First-principles data

* CoNi2Ga6 [P-3m1], (10-10) surface, 13.8 Å film: DFT-HSE06 calculated energy band gap 0.00 eV
* tetragonal Ba₂Bi [I4/mmm], (100)-oriented surface, 5.2 Å thick: PET-OMat-S (machine-learned potential) surface energy σ 0.19 J m⁻²
* tetragonal Y₅AgCu₂ [I4/mcm], neutral copper-site vacancy, 32 atoms/cell: DFT-HSE06 density of states N(E) averaged over approximately EF ± 0.4 eV 0.951 states/eV per atom
* triclinic BaAg₁₀Zn₂ [P1̄], neutral zinc-on-silver antisite (site 1 of 6), 26 atoms/cell: DFT-HSE06 density of states N(E) averaged over approximately EF ± 0.4 eV 0.281 states/eV per atom
* monoclinic TiCu₃O₄ [Cm], (010)-oriented surface, 4.4 Å thick: DFT-HSE06 WF 5.45 eV
* tetragonal La₂Ir₄InGa₃ [P4̄m2]: BLYP enthalpy of formation -0.68 eV/atom
* monoclinic Ga₃Al₄P₆As [Cm], neutral aluminum-site vacancy (site 1 of 4), 28 atoms/cell: DFT-r2SCAN (remark: doubtful: the moment doesn't fit the electron count, so bands are partly filled on this k-mesh) calculated maximum bandgap in the neighbourhood of the Fermi energy 1.259 eV, calculated E_gap (HOMO-LUMO) 0.000 eV
* tetragonal Pb₂OF₂ [P4₂/nmc], (100)-oriented surface, 12.3 Å thick: DFT (LDA) electron affinity 3.58 eV